formula, space group, case, theory, remark, result
Si2N2O, Cmc21, "B on Si's site next to a vacancy of O, in its lowest form at each charge", DD-r²SCAN, not checked against measurements, "defect relaxation volume in charge state +1 at EF = E_VBM -3.5 Å³; relaxation volume in charge state +1 with the Fermi level at the conduction band minimum 6.7 Å³; biaxial strain coefficient of the formation energy ((001) plane, tensile strain positive) in charge state +1, Fermi energy at the valence-band maximum 24 meV/%; dE_f/dε (uniaxial stress ∥ [100], tensile ε > 0, q = +1, EF = E_VBM) 24 meV/%"
α-quartz GeO2, P3121, "interstitial Pt, in the lowest form on its migration path", DFT-HSE06, a rival form or path lies close; not checked against measurements, defect relaxation volume in charge state +2 at EF = E_VBM 3.5 Å³; relaxation volume in charge state +2 with the Fermi level at the conduction band minimum 21.5 Å³
theta-Al2O3, -, "V_O–Ga_Al complex, ground-state configuration in each charge state", DD-r²SCAN, not checked against measurements, "defect relaxation volume in charge state -2 at EF = E_VBM 9.1 Å³; relaxation volume in charge state -2 with the Fermi level at the conduction band minimum -5.4 Å³; biaxial strain coefficient of the formation energy ((001) plane, tensile strain positive) in charge state -2, Fermi energy at the valence-band maximum -137 meV/%; dE_f/dε (uniaxial stress ∥ [100], tensile ε > 0, q = -2, EF = E_VBM) -36 meV/%"
zinc-blende SiGe, F-43m, "Tc on Si's site, an ordered alloy, in its lowest form at each charge", DFT-r2SCAN, not checked against measurements, "relaxation volume of the defect with charge 0 2.7 Å³; min. slope of formation energy vs. (001) biaxial tensile strain across orientational variants of the defect, charge 0 -25 meV/%; maximum dE_f/dε over defect orientations for biaxial tensile strain in the (001) plane, charge state 0 -5 meV/%; rate of change of the formation energy with uniaxial-stress tensile strain along [110], q = 0, lowest value over orientations -12 meV/%; dE_f/dε for uniaxial stress ∥ [110] (ε > 0 in tension, q = 0, max. over orientations) -2 meV/%"
beta-Ga2O3, -, "Ca_Ga–C_O complex, ground-state configuration in each charge state", DFT-r2SCAN, not checked against measurements, relaxation volume of the defect with charge 0 13.8 Å³
A-La2O3, -, "V_O–F_O complex, ground-state configuration in each charge state", DFT-r2SCAN, not checked against measurements, defect relaxation volume in charge state -1 at EF = E_VBM 4.9 Å³; relaxation volume in charge state -1 with the Fermi level at the conduction band minimum 4.6 Å³
GaP, -, "Rh_Ga, ground-state configuration in each charge state", DFT-HSE06, the spin is unsure; not checked against measurements, "relaxation volume of the defect with charge 0 -6.2 Å³; min. slope of formation energy vs. (001) biaxial tensile strain across orientational variants of the defect, charge 0 -44 meV/%; maximum dE_f/dε over defect orientations for biaxial tensile strain in the (001) plane, charge state 0 80 meV/%; rate of change of the formation energy with uniaxial-stress tensile strain along [110], q = 0, lowest value over orientations -96 meV/%; dE_f/dε for uniaxial stress ∥ [110] (ε > 0 in tension, q = 0, max. over orientations) 53 meV/%"
cubic In2O3, -, "Ag_In, ground-state configuration in each charge state", DD-r²SCAN, not checked against measurements, "relaxation volume of the defect with charge 0 0.8 Å³; min. slope of formation energy vs. (001) biaxial tensile strain across orientational variants of the defect, charge 0 -39 meV/%; maximum dE_f/dε over defect orientations for biaxial tensile strain in the (001) plane, charge state 0 11 meV/%; rate of change of the formation energy with uniaxial-stress tensile strain along [110], q = 0, lowest value over orientations -59 meV/%; dE_f/dε for uniaxial stress ∥ [110] (ε > 0 in tension, q = 0, max. over orientations) 67 meV/%"
MgO, -, "Sc_Mg–Na_Mg complex, ground-state configuration in each charge state", DD-r²SCAN, not checked against measurements, "relaxation volume of the defect with charge 0 8.4 Å³; min. slope of formation energy vs. (001) biaxial tensile strain across orientational variants of the defect, charge 0 -136 meV/%; maximum dE_f/dε over defect orientations for biaxial tensile strain in the (001) plane, charge state 0 -126 meV/%; rate of change of the formation energy with uniaxial-stress tensile strain along [110], q = 0, lowest value over orientations -64 meV/%; dE_f/dε for uniaxial stress ∥ [110] (ε > 0 in tension, q = 0, max. over orientations) -59 meV/%"
CoSi, No. 198, P on Si's site near Si on Co's site, DFT-r2SCAN, another form has nearly the same energy, relaxation volume V_rel calculated with a supercell of 216 lattice sites 5.2 Å³; minimum interatomic distance between the defect atom and Co 2.21 angstrom; Bader charge of the P defect atom -0.45 e
ZnO, -, "In_Zn–Ag_Zn complex, ground-state configuration in each charge state", DFT-r2SCAN, not checked against measurements, "defect relaxation volume in charge state +1 at EF = E_VBM 15.2 Å³; relaxation volume in charge state +1 with the Fermi level at the conduction band minimum 16.8 Å³; biaxial strain coefficient of the formation energy ((001) plane, tensile strain positive) in charge state +1, Fermi energy at the valence-band maximum -197 meV/%; strain sensitivity of the defect formation energy under [100] uniaxial tensile stress, signed minimum over orientations (q = +1, Fermi level at VBM) -84 meV/%; maximum strain derivative of the defect formation energy over orientations, uniaxial tension along [100], charge state +1, Fermi level at the VBM -32 meV/%"
HfSiO4, No. 141, "Y_Hf–Y_Hf complex, ground-state configuration in each charge state", DFT-HSE06, the pair may not be bound; not checked against measurements, "defect relaxation volume in charge state -2 at EF = E_VBM 18.7 Å³; relaxation volume in charge state -2 with the Fermi level at the conduction band minimum 10.8 Å³; biaxial strain coefficient of the formation energy ((001) plane, tensile strain positive) in charge state -2, Fermi energy at the valence-band maximum -349 meV/%; strain sensitivity of the defect formation energy under [100] uniaxial tensile stress, signed minimum over orientations (q = -2, Fermi level at VBM) -167 meV/%; maximum strain derivative of the defect formation energy over orientations, uniaxial tension along [100], charge state -2, Fermi level at the VBM -165 meV/%"
rhombohedral AlLaO3, No. 167, "V_Al–Mg_Al complex, ground-state configuration in each charge state", DFT-HSE06, "rough, as the host's stress is far from linear; the pair may not be bound; not checked against measurements", "defect relaxation volume in charge state -4 at EF = E_VBM 18.3 Å³; relaxation volume in charge state -4 with the Fermi level at the conduction band minimum 24.1 Å³; biaxial strain coefficient of the formation energy ((001) plane, tensile strain positive) in charge state -4, Fermi energy at the valence-band maximum -337 meV/%; strain sensitivity of the defect formation energy under [100] uniaxial tensile stress, signed minimum over orientations (q = -4, Fermi level at VBM) -104 meV/%; maximum strain derivative of the defect formation energy over orientations, uniaxial tension along [100], charge state -4, Fermi level at the VBM -59 meV/%"
monoclinic ZrO2, P21/c, "Cl on O's site next to Ta on Zr's site, in its lowest form at each charge", DFT-HSE06, not checked against measurements, "defect relaxation volume in charge state -2 at EF = E_VBM 8.8 Å³; relaxation volume in charge state -2 with the Fermi level at the conduction band minimum 10.0 Å³; biaxial strain coefficient of the formation energy ((001) plane, tensile strain positive) in charge state -2, Fermi energy at the valence-band maximum -402 meV/%; dE_f/dε (uniaxial stress ∥ [100], tensile ε > 0, q = -2, EF = E_VBM) -150 meV/%"
wurtzite BeO, P63mc, "interstitial Cr, in the lowest form on its migration path", DFT-HSE06, not checked against measurements, relaxation volume of the defect with charge 0 21.1 Å³
4H-SiC, -, "F_i–V_Si complex, ground-state configuration in each charge state", DFT-HSE06, not checked against measurements, "defect relaxation volume in charge state -2 at EF = E_VBM 9.0 Å³; relaxation volume in charge state -2 with the Fermi level at the conduction band minimum 8.2 Å³; biaxial strain coefficient of the formation energy ((001) plane, tensile strain positive) in charge state -2, Fermi energy at the valence-band maximum -147 meV/%; strain sensitivity of the defect formation energy under [100] uniaxial tensile stress, signed minimum over orientations (q = -2, Fermi level at VBM) -74 meV/%; maximum strain derivative of the defect formation energy over orientations, uniaxial tension along [100], charge state -2, Fermi level at the VBM -50 meV/%"